Computed values

Ta4Co5Sb5 (I-4) was studied in r2SCAN, where its Bader partial charge averaged over Ta sites equals 1.26 e, its Bader partial charge averaged over Co sites equals -0.80 e and its Bader partial charge averaged over Sb sites equals -0.21 e.
Within r²SCAN+U, LiBaTiF6 (C2/c) is found to have a Bader partial charge averaged over Li sites of 0.92 e, a Bader partial charge averaged over Ba sites of 1.77 e, a Bader partial charge averaged over Ti sites of 2.20 e and a Bader partial charge averaged over F sites of -0.81 e.
Within r²SCAN+rVV10, C20H22F6S2Sb (P-1) is found to have a Bader partial charge averaged over C sites of -0.03 e, a Bader partial charge averaged over Sb sites of 3.39 e, a Bader partial charge averaged over H sites of 0.04 e, a Bader partial charge averaged over S sites of 0.37 e and a Bader partial charge averaged over F sites of -0.73 e.
Within r²SCAN+rVV10, SrScBi (I4/mmm, tetragonal) is found to have a Bader partial charge averaged over Sr sites of 1.31 e, a Bader partial charge averaged over Sc sites of 0.77 e and a Bader partial charge averaged over Bi sites of -2.07 e.